{"compound": "Cr-Mn-Ru-In compound CrMnRuIn", "space_group": "F-43m", "method": "r²SCAN", "density [g/cm³]": 8.57, "energy above competing phases [meV/atom]": 87, "cohesive energy [eV/atom]": 3.92, "states at Fermi level [per eV per atom]": 0.42}
{"compound": "Hf-Ir compound HfIr", "space_group": "Pnma", "method": "r²SCAN", "density [g/cm³]": 17.17, "energy above competing phases [meV/atom]": 51, "cohesive energy [eV/atom]": 7.74, "states at Fermi level [per eV per atom]": 0.45}